Calculations on the (010) surface of BiTeS (space group C2/m) (4.3 Å film) with DFT-HSE06 yield a calculated VBM–CBM gap of 0.69 eV. With r²SCAN+rVV10, we obtain for the (1 0 0) surface plane of gallium diiodide (space group C2) (16.5 Å film) a calculated VBM–CBM gap of 2.74 eV. Calculations on SrMgZn2F8 (space group Cmmm) with DFT-HSE06 yield a calculated VBM–CBM gap of 7.25 eV. Calculations on K2Pd2CoS4 (space group Fmmm) with DFT-HSE06 yield a calculated VBM–CBM gap of 1.60 eV. Calculations on the (0 0 1) surface plane of GdBiO4 (space group P2_1/c) (11.6 Å film) with DFT-r2SCAN yield a calculated VBM–CBM gap of 0.91 eV. Calculations on V5Mo4 (space group I4/mmm) with DFT-HSE06 yield a calculated VBM–CBM gap of 0.00 eV. With DFT-HSE06, we obtain for the (1 1 0) surface plane of ScNi5Al4 (space group P4/mmm) (8.2 Å film) a calculated VBM–CBM gap of 0.00 eV. With HSE12, we obtain for the (10-10) surface of CaPd2Sn (space group P63/mmc) (11.8 Å film) a calculated VBM–CBM gap of 0.00 eV. With HISS, we obtain for the (110) surface of CsSnS3 (space group P-1) (10.8 Å film) a calculated VBM–CBM gap of 3.52 eV. In experiments on bulk CsSnS3 (triclinic, P-1), the band gap is 2.44 eV. Calculations on CuGaSi2O6 (space group R3) with DFT-HSE06 yield a calculated VBM–CBM gap of 2.36 eV. With AM05, we obtain for the (11-20) surface plane of MgCuP (space group P6_3mc) (11.8 Å film) (remark: doubtful: the cells may differ in a second way, such as a distortion that only some of them made, so their differences needn't come from the stated change) a calculated VBM–CBM gap of 0.71 eV. Calculations on MgPd4Sn2 (space group R-3m) with DFT-HSE06 yield a calculated VBM–CBM gap of 0.00 eV.